Computed values

ScCuGa$_{2}$ [P4/mmm], scandium-site hafnium, 1-in-8 replacement | r²SCAN | substitutional energy 0.09 eV
ScZn$_{2}$ [P6$_{3}$/mmc], zinc-site indium (6-fold site), 1-in-24 replacement | HSE | substitutional energy 0.01 eV
fergusonite LuNbO4 [C2/c], Gd substituting for Lu, 1 in 4 | MS-B86bl (remark: doubtful: it includes the strain energy of another functional's geometry) | substitutional energy -0.04 eV
Mg$_{4}$IrRhGe$_{2}$ [P$\bar{6}$m2], germanium-site silicon (next to 3 Ir), 1-in-8 replacement | r²SCAN | substitutional energy -0.47 eV